* Sc3Zn2In3 in P-62m: r2SCAN elastic tensor component C11 126 GPa, elastic tensor component C12 48.0 GPa, elastic tensor component C13 61.8 GPa, elastic tensor component C33 89.8 GPa, elastic tensor component C44 76.2 GPa
* Ag2MgF4 in Cmmm: r2SCAN elastic tensor component C11 79.0 GPa, elastic tensor component C12 52.6 GPa, elastic tensor component C13 44.6 GPa, elastic tensor component C22 81.4 GPa, elastic tensor component C23 34.2 GPa, elastic tensor component C33 95.7 GPa